Computed values

At the DFT (PBE) level, TaNbRu5Pt (Pmm2) (-1% biaxial strain in the (001) plane) shows a longest Ru bond length in the first coordination shell of 2.791 Å and a lattice strain Δd/d0 of the (001) planes of 1.000 %.
At the PET-MAD-S 1.6 (machine-learned potential) level, Ti2SiGeO8 (Immm) (+0.5% biaxial strain in the (001) plane) shows a strain-induced change in total energy of 1.081 meV atom⁻¹ and an average in-plane stress (σxx + σyy)/2 (tensile > 0) of 3.576 GPa.
At the DFT (PBEsol) level, B2 CsCl (-1% biaxial strain in the (111) plane) shows a static dielectric constant of 8. As measured, unstrained CsCl (Pm-3m) has a static permittivity of 7.2 (infrared reflectivity oscillator fit).
At the DFT-LDA level, TiCrAlC (P-6m2) (P3m1 order with 0% unlike pairs) shows a mean density of states in a window of roughly ±0.4 eV centred on EF of 0.602 states/eV per atom.